DFT results

Crystal  Symmetry  System  Functional  Cleavage energy [J/m^2]
rhombohedral SnSb2Te4  R-3m  two-dimensional structure, 1 layer  rVV10  0.44
hexagonal MoSSe  P6_3mc  two-dimensional structure, 4 layers  PBE+D3(BJ)  0.65
hexagonal BN  P-6m2  two-dimensional structure, 3 layers  LDA  0.16
monoclinic MoSeTe  Cm  two-dimensional structure, 2 layers  PBE+D3(BJ)  0.58